At the GGA-PBEsol level, a Pb substitutional (Pb<sub>Al</sub>) (site 1 of 4) in Al [No. 157] (1 out of 54) (remark: doubtful) shows a density of states within about 0.4 eV of the Fermi level of 0.459 states/eV per atom.